DFT results

formula  space group  case  method  remark  result
δ-MoN  P63mc  -0.5% biaxial strain in the (0001) plane  LDA  -  N(E) within ~0.4 eV of EF 0.413 states/eV per atom
La2MgIn9  P-3m1  -  r²SCAN+rVV10  -  N(E) within ~0.4 eV of EF 0.459 states/eV per atom
MnFe2Co4Ni5  Pmm2  -0.8% biaxial strain in the (001) plane  PBE  -  N(E) within ~0.4 eV of EF 1.004 states/eV per atom; spin polarization near EF -35.27 %; maximum site-projected spin moment 3.016 μB; total energy per atom referenced to zero strain 1.063 meV per atom; average in-plane normal stress (+ tensile, − compressive) -1.878 GPa
Cd3Sn2MgS6  P4mm, #99  -  r2SCAN  doubtful  N(E) within ~0.4 eV of EF 0.075 states/eV per atom
TiMo3S8  P-6m2, #187  -  SCAN  -  N(E) within ~0.4 eV of EF 0.113 states/eV per atom
NbW3Se6Te2  Pm, #6  -  PBE  doubtful  N(E) within ~0.4 eV of EF 0.280 states/eV per atom
HfWTi2O8  Pmm2  +1.5% biaxial strain in the (001) plane, other dimensions held  r2SCAN  -  N(E) within ~0.4 eV of EF 0.151 states/eV per atom
Co3Ni4Si4  P3m1  -  r2SCAN  -  N(E) within ~0.4 eV of EF 0.725 states/eV per atom
Ta4CN  P-3, #147  -  PBE  -  N(E) within ~0.4 eV of EF 0.324 states/eV per atom
Pd6GeSi5  P4mm, #99  -  PBEsol  -  N(E) within ~0.4 eV of EF 0.247 states/eV per atom
AuAg9In2  Cmmm, #65  -0.8% uniaxial strain along [100]  r²SCAN+rVV10  -  N(E) within ~0.4 eV of EF 0.276 states/eV per atom
NiO  -  2D sheet  RPBE  -  N(E) within ~0.4 eV of EF 0.865 states/eV per atom; spin polarization near EF -51.65 %; maximum site-projected spin moment 0.959 μB
HfNbO4  Pmn21, #31  on the lattice of HfTiO4  PBE  -  N(E) within ~0.4 eV of EF 0.403 states/eV per atom
ZrTiSn2Te8  P2/m, #10  +1.6% biaxial strain in the (100) plane, other dimensions held  LDA  -  N(E) within ~0.4 eV of EF 0.591 states/eV per atom; total energy per atom referenced to zero strain 3.687 meV per atom; average in-plane normal stress (+ tensile, − compressive) 1.139 GPa
ZrTa3Nb4N8  P3m1  at 6 GPa  PBE  -  N(E) within ~0.4 eV of EF 0.232 states/eV per atom
SrHfZn6Ge3  P-6  -  PBE  -  N(E) within ~0.4 eV of EF 0.264 states/eV per atom